r2SCAN meta-GGA run on 1.4×10²¹ cm⁻³ C-doped GaAlAs₂ (P-4m2 host, As-site dopant fraction 6.25%), neutral dopants arranged periodically in an ordered alloy, fixed undoped r2SCAN cell, without spin-orbit interaction (remark: not checked against measurements) finished: shift on doping of the lowest level into which the conduction band edge splits = -0.062 eV, spectral weight of the lowest level into which the conduction band edge splits = 47 %, shift on doping of the second-lowest level into which the conduction band edge splits = 0.098 eV, spectral weight of the second-lowest level into which the conduction band edge splits = 49 %
r2SCAN meta-GGA run on diffusion of the pair of substitutional Cu and a vacancy on Ru sites along the Σ5 (310)[001] symmetric tilt grain boundary in CsCl-type RuAl (remark: not checked against measurements; may depend on the cell's width) finished: segregation energy from the same defect in bulk RuAl (negative if bound) = -0.73 eV
HSE06-D3(BJ)//r2SCAN+rVV10 run on hydroxylated bixbyite In₂O₃(111) facet with bridging OH groups at a density of 3.4 per square nanometre, reaction O-H* + SiCl4 → O-SiCl3* + HCl (first ligand exchange), simulation box cross-sectional area: 1.78 nm2 (remark: the saddle covers only a later part of the step) finished: calculated gap of the thin slab with its surface states (at the transition state) = 2.72 eV
r2SCAN+rVV10 run on PH₃/H-diamond(111) adsorption system (one H per top C atom), non-dissociative adsorption, θ = 1.14 nm⁻² (remark: not checked against measurements) finished: adsorption energy (negative if bound) = -0.17 eV
r2SCAN meta-GGA run on amorphous In-Zn-O with In:Zn = 1:1, O atom (bonded to 3 In and 1 Zn; 3.26 Å from the defect) at interstitial H (charge +1; as a hydroxyl; nearest metals Zn at 2.2 Å, In at 2.6 Å, In at 2.7 Å, In at 2.7 Å and In at 2.9 Å) (remark: not checked against measurements; a learned potential made the glass; without the cell's charged background, about 0.2 eV higher per unit of positive charge; with the core hole its sign may differ) finished: initial-state O 1s binding-energy shift (relative to its element's mean in the defect-free film) = 0.16 eV, initial-state O 1s binding-energy shift (relative to the same atom without the defect) = 0.02 eV
r2SCAN meta-GGA run on amorphous In-Ga-O with In:Ga = 1:1, O atom (bonded to 2 In and 1 Ga; 3.46 Å from the defect) at an O vacancy with one H 3.2 Å away (charge -1; as H on metal; the missing O was bonded to 3 In and 1 Ga; the metals nearest to the vacant site are Ga at 1.7 Å, In at 1.8 Å, In at 2.5 Å, Ga at 3.6 Å and Ga at 3.7 Å) (remark: such values missed their lab check; a learned potential made the glass; metals trap two of the electrons, and in HSE06 such forms are almost never as stable as charge +1) finished: quadrupole coupling C_Q of ¹⁷O = 5.35 MHz, field-gradient asymmetry η = 0.43
rev-vdW-DF2 run on *N₂H₄ → *NH₂NH + *H on C₆H₆*-precovered Mo(110), 1.1 C₆H₆* nm⁻², slab area 1.75 × 10⁻¹⁴ cm² per cell (remark: this method missed its lab check on clean surfaces' barriers; any barrier to entering the layer is left out) finished: energy of the transition state relative to the gas-phase reactant = -1.06 eV
r2SCAN+rVV10 run on cluster of 5 Sb atoms on the 2×1-reconstructed Si(100) surface with one H adsorbed on each dimer atom, adsorbed without reacting with the surface (remark: this method missed its lab check; the flat form isn't level) finished: energy of the heaped or upright form less the flat-lying form = -1.08 eV